When tetragonal lithium manganese(III) oxide is calculated with DFT (r2SCAN), the D<sub>calc</sub> is 4.25 g/cm^3, the signed distance to the hull of all other phases (positive above) is 10 meV/atom and the cohesive energy per atom is 4.81 eV/atom. As measured, LiMnO2 (orthorhombic, Pmmn) has a density of 4.2 g/cm³.
When CrP (chromium phosphide) (Pnma) is calculated with DFT (r2SCAN), the D<sub>calc</sub> is 4.95 g/cm^3, the signed distance to the hull of all other phases (positive above) is -109 meV/atom, the cohesive energy per atom is 4.01 eV/atom and the density of states at the Fermi level is 0.21 per eV per atom. Measurements on CrP (Pnma) find a density of 5.49 g/cm³ (theoretical density).
We ran r2SCAN+rVV10 on Ba<sub>2</sub>SbBSe<sub>5</sub> (Cm) and found that its D<sub>calc</sub> is 4.79 g/cm^3, its signed distance to the hull of all other phases (positive above) is 59 meV/atom and its cohesive energy per atom is 4.20 eV/atom.
When NiCdF<sub>5</sub> (C2/c) is calculated with r2SCAN+U, the D<sub>calc</sub> is 4.93 g/cm^3.
We ran r2SCAN+U on CoKF<sub>4</sub> (Cmcm) and found that its D<sub>calc</sub> is 3.26 g/cm^3.
When ZrSi3C4 (P3m1) is calculated with DFT (PBE), the D<sub>calc</sub> is 3.89 g/cm^3, the signed distance to the hull of all other phases (positive above) is 341 meV/atom and the cohesive energy per atom is 6.44 eV/atom.
When NiSrAs (P-6m2) is calculated with DFT (r2SCAN), the D<sub>calc</sub> is 5.69 g/cm^3, the signed distance to the hull of all other phases (positive above) is 11 meV/atom, the cohesive energy per atom is 3.98 eV/atom and the density of states at the Fermi level is 0.62 per eV per atom.
We ran DFT (r2SCAN) on AlIr<sub>2</sub>La<sub>6</sub> (Immm) and found that its D<sub>calc</sub> is 7.66 g/cm^3, its signed distance to the hull of all other phases (positive above) is 22 meV/atom, its cohesive energy per atom is 5.16 eV/atom and its density of states at the Fermi level is 0.86 per eV per atom.
We ran DFT (PBEsol) on Re<sub>2</sub>Bi<sub>5</sub>O<sub>12</sub> (C2/m) and found that its D<sub>calc</sub> is 9.79 g/cm^3 and its density of states at the Fermi level is 0.22 per eV per atom.
When Na2Se2 (P63/mmc) is calculated with r2SCAN+rVV10, the D<sub>calc</sub> is 3.43 g/cm^3, the signed distance to the hull of all other phases (positive above) is -12 meV/atom and the cohesive energy per atom is 2.90 eV/atom. In the lab, it shows a density of 3.35 g/cm³ (Li2O2 type).
When BiHgS2Cl (Pnma) is calculated with r2SCAN+D3, the D<sub>calc</sub> is 7.05 g/cm^3.
When AuI (gold(I) iodide) (P4<sub>2</sub>/ncm) is calculated with r2SCAN+rVV10, the D<sub>calc</sub> is 8.43 g/cm^3, the signed distance to the hull of all other phases (positive above) is 4 meV/atom and the cohesive energy per atom is 2.66 eV/atom. Experiment gives it a density of 8.25 g/cm³ (tetragonal) and a cohesive energy of 501 kJ/mol (heats of formation).
When Li7Mn3N6 (P-31m) is calculated with DFT (r2SCAN), the D<sub>calc</sub> is 3.81 g/cm^3, the signed distance to the hull of all other phases (positive above) is 138 meV/atom, the cohesive energy per atom is 3.60 eV/atom and the density of states at the Fermi level is 0.24 per eV per atom.
When FeAgK<sub>2</sub>Br<sub>6</sub> (P2<sub>1</sub>/c) is calculated with r2SCAN+rVV10, the D<sub>calc</sub> is 4.22 g/cm^3, the signed distance to the hull of all other phases (positive above) is 13 meV/atom and the cohesive energy per atom is 3.05 eV/atom.
When cubic rubidium perchlorate (F-43m) is calculated with DFT (r2SCAN), the D<sub>calc</sub> is 2.78 g/cm^3, the signed distance to the hull of all other phases (positive above) is 53 meV/atom and the cohesive energy per atom is 2.94 eV/atom. When RbClO4 (orthorhombic, Pnma) is measured, the density is 3.014 g/cm³ (single crystal).
When LiBaTaSe4 (I-4) is calculated with DFT (PBE), the D<sub>calc</sub> is 4.88 g/cm^3 and the cohesive energy per atom is 4.39 eV/atom.